{"compound": "WC", "space_group": "P-6m2", "system": "bound F–vacancy pair, with the vacancy on the W site,, F adjacent to 2 W and 6 C, including the cost of creating the W vacancy, relative to gas-phase F2 and pure tungsten", "method": "RPBE on rescaled r²SCAN geometries", "remark": "not checked against measurements", "dissolution energy neglecting zero-point vibrations [eV]": 5.51, "solution energy E_sol with r²SCAN ZPE [eV]": 5.57}
{"compound": "scission of surface-bound Hf(CH2)(CH3) into surface-bound Hf(CH3) and CH2 on the Hf/N termination of HfN(100)", "method": "harmonic transition-state theory on RPBE//rev-vdW-DF2", "200 °C forward rate constant, log10(k/s⁻¹)": -5.4, "300 °C forward rate constant, log10(k/s⁻¹)": -2.3, "400 °C forward rate constant, log10(k/s⁻¹)": -0.2, "300 °C reverse rate constant per site at unit coverages, log10(k/s⁻¹)": 11.7}
{"compound": "HfSiO4", "space_group": "I41/amd", "system": "P–Ti defect pair (P_Si–Ti_Hf), charge -2, spin 1/2, about C1 symmetry, nucleus: Hf with 8 O at 2.10 to 2.30 Å, 3.65 Å from the atom with the most spin", "method": "r²SCAN on HSE06 geometries", "remark": "hardly checked against measurements for such a metal; the isotropic part lacks core polarization", "¹⁷⁷Hf Fermi contact hyperfine interaction [MHz]": 5.50, "axial part (A∥ − A_iso)/2 of the ¹⁷⁷Hf hyperfine tensor [MHz]": 0.36}
{"compound": "gallium zinc oxide (amorphous, 1 Ga per 2 Zn)", "system": "Zn atom (neighbours O at 1.89, 1.97, 2.01 and 2.02 Å; nearest metal Zn at 2.80 Å; 3.1 Å from the defect) at interstitial H (charge +1; as a hydroxyl; nearest metals Ga at 2.4 Å, Zn at 2.4 Å, Zn at 2.5 Å, Zn at 2.9 Å and Zn at 3.0 Å)", "method": "HSE06 ΔSCF on r²SCAN geometries", "remark": "not checked against measurements; a learned potential made the glass; includes a lasting rearrangement of the glass; without the cell's charged background, about 0.2 eV higher per unit of positive charge", "XPS chemical shift ΔE_b of the Zn 2p level relative to its mean in the defect-free film [eV]": -0.01}
{"compound": "AlRh", "space_group": "Pm-3m", "system": "Al-site vanadium", "method": "RPBE on r²SCAN geometries", "remark": "not checked against measurements", "solution energy of V relative to bulk V and bulk Al [eV]": 1.80}
{"compound": "ordered In0.5Ga0.5As", "system": "Ga primary knock-on atom (PKA), CuAu-ordered zinc blende, PKA bonded to 4 As, 144-atom supercell, 0 K, recoil ≈3° off [100], 51° from the nearest bond direction, impact parameter 1.9 Å to the As atom 4.5 Å ahead", "method": "r²SCAN molecular dynamics", "remark": "not checked against measurements; from the kinematics of one head-on collision with a free atom", "lowest H ion impact energy that can deliver the threshold recoil for any residual damage [eV]": 292, "lowest He ion impact energy that can deliver the threshold recoil for any residual damage [eV]": 79.9, "lowest B ion impact energy that can deliver the threshold recoil for any residual damage [eV]": 35.3, "lowest F ion impact energy that can deliver the threshold recoil for any residual damage [eV]": 24.4, "lowest Ar ion impact energy that can deliver the threshold recoil for any residual damage [eV]": 17.7, "lowest As ion impact energy that can deliver the threshold recoil for any residual damage [eV]": 16.4}
{"compound": "InGaZnO4 in a low-density amorphous state at 5.53 g/cm³", "system": "O atom (neighbours Ga at 1.90 Å (which has 4 O), Ga at 1.95 Å (4 O), Zn at 2.09 Å (4 O), In at 2.31 Å (4 O); 2.86 Å from the defect) at an O vacancy (charge +2; the missing O was bonded to 1 In and 2 Ga; nearest metals In at 2.1 Å, Ga at 2.6 Å, Ga at 2.6 Å, In at 3.3 Å and Zn at 3.4 Å), smeared by 1 eV, energy axis anchored to the peak position measured for ZnO", "method": "LAK with a full core hole on r²SCAN geometries", "remark": "such values missed their lab check; a learned potential made the glass", "oxygen K-edge XAS onset (0.25 Mb cross-section threshold) [eV]": 532.68, "E_centroid (O K-edge XAS, 528–548 eV) [eV]": 538.56, "O K-edge XANES peak energy (peak 1 of 2) [eV]": 534.0, "energy of the 2nd of 2 peaks in the O K-edge XANES [eV]": 543.0}
{"compound": "NH2/NH-terminated β-Si3N4(0001) (6.0 NH2 nm⁻², 6.0 NH nm⁻²)", "system": "band of the N-H stretch of weakly hydrogen-bonded NH bonded to two Si (one mode per cell) at the reacting site before the step N-H* + N-HfCl3* → (N)2HfCl2* + HCl (earlier: HfCl4 binds at N-H and loses Cl as HCl), cell area 1.5 nm²", "method": "rev-vdW-DF2", "remark": "such values missed their lab check in r2SCAN+rVV10", "ω_harm [cm^-1]": 3389}
{"compound": "AlN(10-10) surface with each top-layer Al capped by one OH and each top-layer N by one H", "system": "band of the bend of NH bonded to three Al (the higher in wavenumber of 2 such; one mode per cell) at the reacting site after the step O-H* + HfCl4 → O-HfCl3* + HCl, cell area 0.9 nm²", "method": "rev-vdW-DF2", "remark": "the product may have lower forms", "ω_harm [cm^-1]": 1000}
{"compound": "amorphous InGaZnO_x (In/Ga/Zn molar ratio 3/2/1)", "system": "O atom (bonded to 2 In and 1 Ga; 2.94 Å from the defect) at an O vacancy with one H 3.5 Å away (charge -1; as H on metal; the missing O was bonded to 1 Ga and 3 Zn; the metals nearest to the vacant site are Zn at 1.5 Å, Ga at 1.7 Å, Zn at 2.0 Å, In at 3.3 Å and Ga at 3.5 Å)", "method": "HSE06 on r²SCAN geometries", "remark": "such values missed their lab check; a learned potential made the glass; metals trap two of the electrons, and in HSE06 such forms are almost never as stable as charge +1", "NQCC C_Q for ¹⁷O [MHz]": 5.76}
{"compound": "amorphous Ta2O5 surface bearing 4.7 OH per square nanometer", "system": "etch step *Ta + *OH + HBr(g) → *Ta-Br + H2O(g) (HBr turning OH into H2O), initial Ta coordination: O at 1.86, O at 1.90, O at 1.93, O at 1.97, O at 2.16, O at 2.17 Å, lateral cell area 1.27 nm²", "method": "RPBE//r²SCAN+rVV10", "remark": "not checked against measurements; a barrierless path may exist; a better way to the gas may need less; a higher saddle may lie on the way; one patch of a glass that a learned potential made; the saddle covers only a later part of the step; the surface is metastable, as it has a lower form", "overall activation barrier including desorption (largest uphill energy difference from any state to a later one) [eV]": 0.27}
{"compound": "balanced reaction RhF6(g) + 3 HCHO(g) ⟶ Rh(s) + 6 HF(g) + 3 CO(g)", "method": "CCSD(T) with measured sublimation enthalpies", "reaction enthalpy at 298 K [eV]": -10.78}